Simulation summary

ωB97M-V//ωB97X-D3(BJ) predicts that gaseous VBr (name: vanadium monobromide) has a ground-state spin multiplicity of 5.

r²SCAN ΔSCF gives a Hf atom (bonded to 5 O at 2.05 to 2.15 Å and 1 F at 2.17 Å; bonded to the added F; 3.0 Å into the orthorhombic Hf0.5Zr0.5O2 from the electrode's outer plane that the polarization points towards) at F on O's site (2.0 Å into the orthorhombic Hf0.5Zr0.5O2 from the electrode's outer plane that the polarization points towards) in a stack of TiN(111)/orthorhombic Hf0.5Zr0.5O2/TiN(111) stack with 5.6 additional O atoms per nm² (remark: atoms' shifts narrowly missed their lab check; one small model of the interface; the oxide has a head-to-head domain wall; without the defect, a final state screened by an electron from the metal, up to 1 eV under the poorly screened one; a final state screened by an electron from the metal, up to 1 eV under the poorly screened one; the frozen core made Hf's shifts 21% too large in test molecules) a core-level Hf 4f binding-energy shift (relative to the same atom without the defect) of -0.41 eV.

DFT-r2SCAN gives a regular O atom near the interface of amorphous Al2O3 on amorphous In3GaZn2O8 (5.2 Å into the amorphous Al2O3 from interface 2, total charge +1, reaction: O-H → H on another O, sought towards the channel's middle) (remark: one path at one site in one model; not checked against measurements) a forward barrier of 0.10 eV, a reverse barrier of 0.13 eV and a reaction energy (final less initial state) of -0.02 eV.

DFT-HSE06 predicts that the N interstitial in 2H-WS2 in No. 194 (remark: a lower state may be missing; this method missed its lab check on levels) has an emission width at 300 K (electron capture at charge 0) of 0.22 eV.

B3LYP-D4/C-PCM with no outer waters gives [Hf(H3SiO4)(OH)5]²⁻ dissolved in water (octahedral, singlet, ligand bound by 1 O, protonated at O ×3; ligand, in any protonation state: silicate) a bond length from Hf to the ligand's O of 2.126 Å, a shortest bond length from Hf to hydroxide of 2.090 Å and a longest bond length from Hf to hydroxide of 2.155 Å.

rev-vdW-DF2 predicts that cleavage of iodine from surface-bound AlClI2, with AlClI and I both staying adsorbed, on θ-CuAl2(001) terminated by aluminum (remark: this method missed its lab check) has an activation barrier from the adsorbed reactant of 0.18 eV and an energy of the transition state relative to the gas-phase reactant of -1.93 eV.

DFT-r2SCAN gives LaMgSi2 in I41/amd (r2SCAN structure) a ballistic conductance per area (across the (001) plane) of 0.131 ×10¹⁵ S/m², a ballistic conductance per area (across the (100) plane) of 0.248 ×10¹⁵ S/m², a ballistic conductance per area (across the (110) plane) of 0.248 ×10¹⁵ S/m², a ballistic conductance per area (across the (101) plane) of 0.248 ×10¹⁵ S/m² and a ballistic conductance per area (across the (111) plane) of 0.248 ×10¹⁵ S/m².

rev-vdW-DF2 gives the elementary step AlCl* → Al* + Cl* on the Al-terminated (110) surface of Al3Ti (remark: this method missed its lab check) an activation barrier from the adsorbed reactant of 0.68 eV and an energy of the transition state relative to the gas-phase reactant of -1.39 eV.

r²SCAN with HSE06 band edges + a polaron self-interaction correction predicts that Ga on the Ti site in rhombohedral BaTiO3 in No. 160 (in the growth that favours it most, with chemical potentials relative to the elements of -3.99 eV for Ga and -8.9 eV for Ti) (remark: not checked against measurements) has a formation energy with Fermi level at valence band top (charge 0) of 1.63 eV.

ωB97M-V/SMD//B3LYP-D4 gives OH⁻-mediated Ge–O bond scission in the GeO2 model cluster GeCl3-OGeH3 in water (3 further explicit waters, etchant at 1 mol/L, associative path) (remark: this method missed its lab check) a Gibbs energy of the reactant complex relative to the separated reactants (25 °C) of 36.9 kJ/mol, a Gibbs energy of the first transition state relative to the separated reactants (Ge-O forms and H transfer, 25 °C) of 43.7 kJ/mol, a Gibbs energy of the first intermediate relative to the separated reactants (adduct, 25 °C) of -65.0 kJ/mol, a Gibbs energy of the second transition state relative to the separated reactants (Ge-O forms, 25 °C) of -42.2 kJ/mol, a Gibbs energy of the second intermediate relative to the separated reactants (adduct, 25 °C) of -48.6 kJ/mol and a Gibbs energy of the third transition state relative to the separated reactants (2 H transfers, 25 °C) of -16.3 kJ/mol.

r²SCAN+rVV10 predicts that a single Ir adatom on bare AlN(10-10) has a distance to the nearest N atom (at the easiest hop's saddle) of 1.99 Å, a height above the clean surface's outermost atom (at the easiest hop's saddle) of 1.81 Å, a Bader charge (at the easiest hop's saddle) of -0.42 e and a magnitude of its Hirshfeld spin moment (at the easiest hop's saddle) of 0.95 μB.

optB88-vdW//rev-vdW-DF2 predicts that the reaction RuH2* + H* → RuH* + H2* on Al-terminated RuAl(100) (remark: the same calculation in rev-vdW-DF2 missed its lab check; a stray imaginary mode, so a lower structure may lie near; a lower minimum lies just before the saddle; no saddle was found on the path) has an energy of the proposed path's top above the separately adsorbed reactants of 1.27 eV.

RPBE//rev-vdW-DF2 predicts that CH2CCH adsorbed on the Al/Ir-terminated IrAl(110) surface (remark: the same calculation in rev-vdW-DF2 missed its lab check) has a formation energy (against CH4(g) and H2(g)) of 3.83 eV.

HSE06 on r²SCAN geometries predicts that an In atom (bonded to 6 O; 3.95 Å from the defect) at an O vacancy holding one H (charge +1; as H on metal; the missing O was bonded to 3 Ga; nearest metals Ga at 1.8 Å, Ga at 2.2 Å, Ga at 2.3 Å, Ga at 2.8 Å and Ga at 3.4 Å) in amorphous In-Ga-O with In:Ga = 1:5 (remark: such values missed their lab check, which had only other elements; a learned potential made the glass; the sign means little, as η is near 1) has a quadrupole coupling C_Q of ¹¹⁵In of -136 MHz.

HSE06-D3//r²SCAN+rVV10 predicts that CoCp2 adsorbed on amorphous InGaZnO4 with 6.9 OH per nm² (coverage 0.86 per nm², intact) (remark: not checked against measurements; the program warned about an electronic state; the gap nearly closes, so it's sensitive to the cell and method; one small patch, and a learned potential made the glass; the surface is metastable, as it has a lower form) has an adsorption energy (negative if bound) of -0.91 eV.

r²SCAN + dilute-defect thermodynamics gives Zr vacancy in Zr3Al in Pm-3m (remark: not checked against measurements) an effective formation energy at low temperature (stoichiometric crystal) of 2.13 eV.

HSE06 on r²SCAN geometries gives Al-substituted 4H-SiC (P63mc, 6.25% of C atoms replaced, dopant density 3.0×10²¹ cm⁻³) (periodic array of neutral dopants, site beside 4 Si (hexagonal), at the undoped r2SCAN lattice, site symmetry 3m, no spin-orbit coupling) (remark: not checked against measurements; another form is close in energy, and other methods may prefer it) a calculated mean energy of the second-lowest majority-spin impurity band in the gap (above the valence band edge) of 1.35 eV, a calculated bottom of the second-lowest majority-spin impurity band in the gap (above the valence band edge) of 0.98 eV, a calculated top of the second-lowest majority-spin impurity band in the gap (above the valence band edge) of 2.80 eV, a filling of the second-lowest majority-spin impurity band in the gap of 94 %, a share on Al of the second-lowest majority-spin impurity band in the gap of 23 % and a share on Al's neighbors of the second-lowest majority-spin impurity band in the gap of 32 %.

DFT-HSE06 predicts that a missing Ca atom in cubic CaF2 in No. 225 (in its lowest form at each charge) (remark: an unsure charge correction; not checked against measurements) has a pressure coefficient of the transition level's height above the valence band (-1/-2) of 44 meV/GPa and a pressure coefficient of the transition level's depth below the conduction band (-1/-2) of 32 meV/GPa.

rev-vdW-DF2 on r²SCAN+rVV10 geometries predicts that one CO2 molecule in amorphous carbon-doped silicon oxide (SiCOH) with a methyl/Si molar ratio of two thirds (represented by Si27C18O45H54) (at one cell's lowest site, centred 2.53 Å from the nearest atom of the undisturbed glass, closest contact O to H 2.45 Å) (remark: not checked against measurements; the glass is a bond-switching model) has a solution energy (from the free gas, negative if bound) of -0.28 eV.

r²SCAN+rVV10 gives a gain peak (mostly the N-C stretch of CH2 bonded to C and N) in the infrared difference spectrum (after less before, reacting groups only, field normal to the surface, 20 cm-1 line width) of the step N-H* + Hf(NEtMe)4 → N-Hf(NEtMe)3* + HNEtMe on (101) facet of SiO2 (α-cristobalite) terminated by NH2 at an areal density of 4.9 nm⁻² (1.6 nm² cell) (remark: such values missed their lab check in r2SCAN+rVV10; one of several forms of this termination; the product may have lower forms) a harmonic wavenumber of 1169 cm-1.

ωB97M-V/SMD//B3LYP-D4 with 12 explicit outer waters predicts that [Ru(C2H4N4)(OH)(H2O)4]²⁺(aq) (octahedral, doublet, ligand bound by 1 ring N, protonated at ring N; ligand, in any protonation state: 3-amino-1,2,4-triazole) has a total intrinsic atomic orbital charge on the outer waters of 0.56 e.

B2GP-PLYP-D3(BJ)//ωB97X-D3(BJ) predicts that the reaction LaBr(g) → La(g) + Br(g) (remark: not checked against measurements; includes a large, rough spin-orbit shift; a ground state's spin is unsure; spin-contaminated; an atom's spin-orbit lowering may be too small) has a bond dissociation energy at 0 K of 4.60 eV.

scalar-relativistic r²SCAN gives an isolated neutral Te–Tl atom pair (lowest electronic state found, positive if the Tl end is positive) a dipole moment (0.9 Å apart) of -0.35 D, a dipole moment (1 Å apart) of -0.71 D, a dipole moment (1.1 Å apart) of -1.00 D, a dipole moment (1.2 Å apart) of -0.89 D, a dipole moment (1.3 Å apart) of -0.62 D and a dipole moment (1.4 Å apart) of -0.34 D.

ωB97M-V//ωB97X-D3(BJ) gives gaseous MoCl(NCMe) (name: (acetonitrile)chloromolybdenum) (remark: not checked against measurements; a ground state's spin is unsure) a vertical ionization energy of 6.93 eV, an adiabatic ionization energy of 6.67 eV and a vertical electron affinity of 0.32 eV.

r²SCAN+rVV10 gives a shorted capacitor of tetragonal (P4mm) PbTiO3 (001) between Ir-ended IrAl(001) electrodes (17 cation planes thick, ending in PbO, CsCl-type IrAl strained to fit the film, abrupt single-domain model, planes counted from the interface that the polarization points away from) (remark: not checked against measurements; the electrode is strained by up to 8.3%) a mean cation Bader charge in cation plane 1 of 1.39 e, a mean cation Bader charge in cation plane 2 of 2.28 e, a mean cation Bader charge in cation plane 3 of 1.42 e, a mean cation Bader charge in cation plane 4 of 2.29 e, a mean cation Bader charge in cation plane 5 of 1.43 e and a mean cation Bader charge in cation plane 6 of 2.29 e.

PBEsol + Boltzmann transport gives fcc Rh(100) with a single O adatom per supercell (116 Å² surface cell) (remark: the same calculation in r2SCAN missed its lab check) a diffuseness 1 - p of electron scattering (share of drift momentum lost, 0 if specular) of 0.555, an added resistivity times thickness per surface of a thick film of 3.72 μΩ cm nm, a diffuse-scattering cross-section per defect of 20.2 Å² and a rise in resistivity times thickness over the clean surface's, scaled to one defect per nm² of 1.35 μΩ cm nm.

ωB97M-V//ωB97X-D3(BJ) predicts that the gas-phase ion-pair formation e⁻ + ZnCl(OPh) → Zn(OPh)⁺ + Cl⁻ + e⁻ (remark: not checked against measurements; a ground state's spin is unsure) has a thermochemical threshold energy at 0 K of 8.39 eV.

r²SCAN+rVV10 predicts that initially bare Al(110), after adsorbing 13.3 F per nm² (0.90 nm² cell) (remark: a rebuilt layer, which a real surface needn't reach) has a mean Bader charge before the modification (surface Al bonded to 1 F of the added atoms) of 0.00 e, a mean Bader charge after the modification (surface Al bonded to 1 F of the added atoms) of 0.37 e, a mean length of the intact back bonds to Al before the modification (surface Al bonded to 1 F of the added atoms) of 2.813 Å and a mean length of the intact back bonds to Al after the modification (surface Al bonded to 1 F of the added atoms) of 2.771 Å.

PBEsol ΔSCF on r²SCAN+rVV10 geometries gives a C atom (bonded to F, and to 3 Cu of the surface) of intact adsorbed CF on clean (111) surface of copper (coverage 1.14 per nm²) (remark: not checked against measurements) a core-level C 1s binding-energy shift (relative to C bonded to 4 H in gaseous CH4, after adding the adsorbate-free surface's work function) of -1.01 eV.

scalar-relativistic PBE0 gives an isolated neutral Na–Ba atom pair (lowest electronic state found, head-on collision, by centre-of-mass energy) (remark: not checked against measurements) a distance of closest approach (at 1 eV) of 2.612 Å, a distance of closest approach (at 3 eV) of 2.170 Å, a distance of closest approach (at 10 eV) of 1.742 Å, a distance of closest approach (at 30 eV) of 1.387 Å, a distance of closest approach (at 100 eV) of 1.022 Å and a distance of closest approach (at 300 eV) of 0.769 Å.

r²SCAN ΔSCF on r²SCAN+rVV10 geometries gives a surface Ir atom (bonded to 9 Ir, and to Si of the adsorbate; 1.2 Å below the adsorbate-free surface's top heavy atom) beside reacted SiH2 (split into SiH (on Ir and O) and H (on Ir)) on Ir(111)-(2×2) with 0.25 ML of O in fcc sites (coverage 0.98 per nm²) (remark: its lab check passed, but had no case like this; other products may be lower) a core-level Ir 4f7/2 binding energy (from the Fermi level, calibrated to one measured line) of 60.50 eV, a core-level Ir 4f7/2 binding-energy shift (relative to the substrate's own line) of -0.31 eV, an initial-state part of the Ir 4f7/2 shift (relative to the substrate's own line) of -0.45 eV and a final-state (screening) part of the Ir 4f7/2 shift (relative to the substrate's own line) of 0.14 eV.

PBEsol ΔSCF on r²SCAN+rVV10 geometries gives a surface Al atom (bonded to 6 Ni and 4 Al, and to C of the adsorbate; level with the adsorbate-free surface's top heavy atom) beside reacted InMe3 (split into C2H6In (on Al and Ni) and CH3 (on Al and Ni)) on pristine NiAl (110) facet (coverage 1.08 per nm²) (remark: its lab check passed, but had no case like this; its calibration, in a metal, may not carry over; other products may be lower) a core-level Al 2p3/2 binding energy (from the Fermi level, calibrated to one measured line) of 72.70 eV.